With optB86b-vdW on r²SCAN geometries, we obtain for vacancy-mediated Fe diffusion in ruthenium monosilicide (Pm-3m) (substitutional on the Si site, paired with V_Si) (remark: not checked against measurements) a solute-vacancy binding energy (positive if they attract) of -0.03 eV.